Simulation summary

[r2SCAN+U] orthorhombic MnV4O5 (Cmcm, orthorhombic): crystal density = 5.49 g/cm³, decomposition energy (negative if stable) = 42 meV/atom
[r2SCAN+rVV10] monoclinic LaBiPdS5 (P21/c, monoclinic): crystal density = 5.76 g/cm³, decomposition energy (negative if stable) = 140 meV/atom, cohesive energy per atom = 4.27 eV per atom
[DFT-HSE06] orthorhombic SrHgSb2O7 (Imma, orthorhombic): calculated smallest direct gap = 2.97 eV, crystal density = 7.45 g/cm³, decomposition energy (negative if stable) = 8 meV/atom
[r2SCAN+rVV10] BiPaS4 (Pmc21), (010) surface: ionization potential = 5.32 eV
[DFT-r2SCAN] cubic Mn3GeB (Pm-3m, cubic): bulk modulus K = 69 GPa
[r2SCAN+D4] cubic AgGa4GeSb3 (P-43m, cubic): bulk modulus K = 60 GPa
[r2SCAN+rVV10] orthorhombic Y2Te2S (Pnma, orthorhombic): mean atomic volume = 26.8 Å³/atom
[DFT-r2SCAN] tetragonal Nb7O17 (P-4m2, tetragonal): enthalpy of formation = -2.86 eV per atom
[r2SCAN+U] Li3Ni10Mn2O16 (P2221): calculated band gap = 0.69 eV
[DFT-r2SCAN] orthorhombic Ca3Fe2B4C4P2 (Ccce, orthorhombic): largest local moment = 2.38 μ_B, magnetization = 0.00 T, unsigned degree of spin polarisation at EF = 0.00 %, energy gain of the FM state over the most stable alternative spin configuration = -202.3 meV per magnetic atom
[r2SCAN+rVV10] monoclinic Bi2CrS4 (Pm, monoclinic): crystal density = 6.42 g/cm³, decomposition energy (negative if stable) = 88 meV/atom, cohesive energy per atom = 3.59 eV per atom, DOS at EF = 0.14 per eV per atom
[PBEsol+DMFT at 600 K with U = 6.4 eV and a fixed double counting, paramagnetic] hexagonal Ta2MoFe6 (P63/mmc, hexagonal), u: 6.4, double counting: fixed, bands: pbesol, kelvin: 600: DMFT bandgap Eg in the PM phase = 0.0 eV, DMFT mass enhancement = 2.00, electronic specific heat coefficient γ per formula unit from dynamical mean-field theory = 91.7 mJ/(mol K²), largest screened local moment along one axis from paramagnetic DMFT = 0.89 μ_B, maximum DMFT instantaneous local moment √⟨m_z²⟩ = 2.01 μ_B
[DFT-r2SCAN] trigonal Mn19Pb4As10 (P-3m1, trigonal): enthalpy of formation = -0.26 eV per atom
[DFT-r2SCAN] tetragonal Na2ZnSnO4 (101) (I-42m, tetragonal): surface energy σ = 0.94 J/m^2
[DFT-HSE06] orthorhombic YSe2S (Cmcm, orthorhombic): calculated band gap = 0.00 eV
[DFT-r2SCAN] trigonal LaIr2O6 (P-31m, trigonal): enthalpy of formation = -1.66 eV per atom